DFT results

orthorhombic RuNiAl₂ (space group Cmmm) by PBEsol (remark: without LO-TO splitting) => highest optical phonon frequency at Γ 445 cm-1
AgInSnS4 (space group I-4) by PBEsol (remark: doubtful) => relative permittivity ε_r (electronic contribution, averaged over directions) 7.549, directionally averaged lattice thermal conductivity κ_L at 300 K 2.774 W m-1 K-1, lattice thermal conductivity perpendicular to the c axis at 300 K 2.678 W m-1 K-1, c-axis κ_lat at 300 K 2.966 W m-1 K-1, Tr(κ_L)/3 at 300 K with zero isotopic mass variance 2.791 W m-1 K-1, long-wavelength refractive index n_∞ averaged over polarisation directions 2.748
rhombohedral InGaAl₂O₆ (space group R3m) by RS-DDH => computed E_g (direct) 5.109 eV
orthorhombic Sr₂AgAuCu₂Si₄ (space group C222) by HSE12s => computed E_gap 0.00 eV
trigonal Ga₄N₃Sb (space group P3m1) by GFN1-xTB (tight binding) => V/N 16.1 Å3/atom
tetragonal YVIr₂Al (space group I-4m2) by PBEsol => V/N 17.5 Å3/atom
hexagonal GST147 by LDA => minimum optical phonon frequency ω_min at the Γ point (imaginary modes negative) 21.29 cm-1
Li2PbGeS4 (space group I-42m), +2.4% uniaxial strain along [001] by PBEsol => minimum optical phonon frequency ω_min at the Γ point (imaginary modes negative) 37.12 cm-1, relative permittivity ε_r (electronic contribution, averaged over directions) 7.829, long-wavelength refractive index n_∞ averaged over polarisation directions 2.798, birefringence (n_e − n_o) -0.001
orthorhombic Ca₂CdBi₂ (space group Cmc2₁) by HSE06 => enthalpy of formation -0.77 eV/atom
orthorhombic Ta₃Pt₄Cu (space group Pmmm) by PBEsol (remark: without LO-TO splitting) => highest optical phonon frequency at Γ 188 cm-1
hexagonal Ti₅Ta (space group P-62m) by optB88-vdW => electronic DOS in a window of about ±0.2 eV centered on the Fermi energy 1.572 states/eV per atom
rhombohedral CsRb₂BiF₆ (space group R3), ε_biax = -0.5% in the (0001) plane by r2SCAN => strain energy 0.174 meV per atom, half-trace of the in-plane stress tensor (compression negative) -0.229 GPa